We ran r2SCAN+rVV10 + spin-orbit coupling on Se_i (within the layer) in free-standing monolayer WSSe (Janus 2H) (remark: the same atoms are lower as another defect; such values missed their lab check) and found that its acceptor ionization energy (0/−) is 1.80 eV, its transition level ε(0/−) measured down from the CBM is -0.23 eV, its ε(0/-1) − E_vac is -3.62 eV, its transition level ε(−/2−) measured from the VBM is 2.13 eV, its transition level ε(−/2−) measured down from the CBM is -0.55 eV and its ε(-1/-2) − E_vac is -3.30 eV.
When a pseudomorphic Ag overlayer on Au(100) (1 ML thick) is calculated with r2SCAN+rVV10, the work function (WF) is 4.36 eV, the shortest adlayer–Au(substrate) interatomic distance, first adlayer is 2.86 angstrom, the first-layer Bader charge per atom is 0.10 e, the unsigned Hirshfeld spin moment per atom in the outermost layer is 0.00 μB and the d-band center (ε_d) of the topmost layer relative to E_F is -4.26 eV.
When an In atom (bonded to 6 O at 2.14 to 2.29 Å) in amorphous In-Zn mixed oxide with a molar In-to-Zn ratio of 5:1 (no defects, quench #1) is calculated with r2SCAN (remark: such values missed their lab check, which had only other elements; a learned potential made the glass), the nuclear quadrupole interaction constant C_Q(¹¹⁵In) is 211 MHz and the η (EFG) is 0.64.
We ran RPBE//r2SCAN+rVV10 on the reaction SiMe3(NEt2) → C7H18NSi* + H* (by C-H scission; SiMe3(NEt2) = (diethylamino)trimethylsilane) on bare Mo(110) (1.12 nm² cell) (remark: not checked against measurements) and found that its reaction energy to the adsorbed products, relative to the separated reactants is 0.69 eV.
We ran harmonic transition-state theory on rev-vdW-DF2 on the reaction ScI3* + AlI2* → AlI3* + ScI2* on the Al/Sc-terminated Al3Sc(111) surface (remark: this method missed its lab check on barriers; the barrier may be too low, as DFT didn't follow the whole path; a lower minimum lies just before the saddle) and found that its log10(k_f/s⁻¹) at 200 °C, per site at unit coverages is 5.6, its log10(k_f/s⁻¹) at 300 °C, per site at unit coverages is 7.0 and its log10(k_f/s⁻¹) at 400 °C, per site at unit coverages is 8.0.
When wz-AlN with a cation-site Lu concentration of 8.33% ((0001) film, -3% epitaxial strain, one Al44Lu4N48 SQS supercell) is calculated with r2SCAN (remark: the same calculation in HSE06 missed its lab check), the calculated bandgap energy (counting any defect levels) is 4.67 eV.
When IrH(PF3)2 on Al/Ir-terminated IrAl(110) is calculated with r2SCAN+rVV10//rev-vdW-DF2 (remark: the same calculation in rev-vdW-DF2 missed its lab check), the formation energy referenced to solid Ir and gas-phase HF, PH3 and H2 is -6.30 eV.
When Si3Ge (P-4m2) with a substitutional In concentration of 2.5×10²⁰/cm³ (0.694% of Si lattice sites) (ordered alloy, periodic array of neutral dopants, site beside 2 Si and 2 Ge, at the undoped r2SCAN lattice, site symmetry mm2, no spin-orbit coupling) is calculated with LAK on r2SCAN geometries (remark: the same calculation in HSE06 missed its lab check; another form is close in energy, and other methods may prefer it), the m_opt (pristine host, rigid-band model, equal hole density) is 0.331 m_e and the unscreened intraband plasma energy ħω_p of the dopant-free host with the Fermi level rigidly shifted to the same hole density is 1.02 eV.